DFT results

Compound; Space group; Theory; avg. Bader charge (C) [e]; avg. Bader charge (H) [e]; avg. Bader charge (F) [e]
C18H11F; P21; r2SCAN+rVV10; 0.00; 0.07; -0.69